Simulation summary

formula & symmetry & functional & formation energy [eV per atom] \\
\hline
Bi₄TeSO₁₂ & C222, orthorhombic & r2SCAN+D3(BJ)-ATM & -1.32 \\